First-principles data

When Bi on Ge's site next to S on Ge's site in diamond-cubic Ge (Fd-3m) (at the measured lattice, charge -1, atom: Bi with 4 Ge at 2.71 to 3.17 Å and 1 S at 3.19 Å, part of the defect) is calculated with r2SCAN ΔSCF (remark: such values missed their lab check, which had only other elements; one k-point can split like atoms by about 0.3 eV; the frozen core may make Bi's shifts too large), the Bi 4f BE shift referenced to the bismuth-on-germanium defect with charge +1 is -0.99 eV, the initial-state component of the Bi 4f XPS chemical shift, referenced to bismuth substituting for germanium in the +1 charge state is -0.95 eV and the final-state contribution to the Bi 4f core-level shift relative to Bi on the Ge site in charge state +1 is -0.04 eV.